{"formula": "zinc-blende GaAs", "case": "vacancy–tin defect pair (V_Ga–Sn_Ga), charge -1, spin 1/2, about C1 symmetry, nucleus: As with 3 Ga at 2.42 to 2.45 Å, 3.65 Å from the atom with the most spin", "xc": "HSE", "remark": "probably depends on the cell's size; sensitive to the k-mesh; the isotropic part lacks core polarization; in a test radical the isotropic part was over 25% off the all-electron value", "isotropic hyperfine coupling to arsenic-75 [MHz]": 116, "⁷⁵As anisotropic hyperfine constant b (A∥ = a + 2b) [MHz]": 17.6}